Calculated properties

crystal; space group; theory; lowest Γ-point phonon frequency excluding acoustic modes (imaginary reported as negative) [cm^-1]
BaCa₂F₆; P3̄m1; SevenNet-l3i5 (machine-learned potential); 77.81
Ta₂NbC₃; Immm; PET-OMat-S (machine-learned potential); 106.6